| compound | system | method | interatomic distance r(In-O) for the bond to the departing group [Å] | length of the new In-F bond [Å] | new bond–leaving group bond angle [degrees] |
|---|---|---|---|---|---|
| intermediate in the aqueous cleavage of the In-O bond of In(OH)2(H2O)-OZn(OH)(H2O)2 (a cluster model of an oxide of In, Ga, Zn or Sn, such as IGZO or ITO) by HF with H3O⁺ | 3 further explicit waters, etchant at 1 mol/L, its parts already together, a path on which the metal first binds the new group; at this point: with the bond whole and a new group other than water on the metal | B3LYP-D4/C-PCM | 2.146 | 2.076 | 167 |